Q: What does r2SCAN on HSE06 geometries give for As replacing Ga in cubic GaP (charge -1, spin 1/2, about C3v symmetry, nucleus: P with 4 Ga at 2.36 Å, 5.91 Å from the atom with the most spin, mean of 6 alike) (remark: the isotropic part lacks core polarization)?
A: The isotropic ³¹P hyperfine coupling a is 21.8 MHz and the axial ³¹P hyperfine coupling b (A∥ = a + 2b) is 1.29 MHz.

Q: What does hybrid DFT (HSE06) give for Ge replacing P in zinc-blende InP (charge 0, spin 1/2, about C1 symmetry, nucleus: P with 4 In at 2.55 to 2.57 Å, 4.25 Å from the atom with the most spin) (remark: sensitive to the k-mesh; the isotropic part lacks core polarization)?
A: The isotropic ³¹P hyperfine coupling a is 14.5 MHz and the axial ³¹P hyperfine coupling b (A∥ = a + 2b) is 17.8 MHz.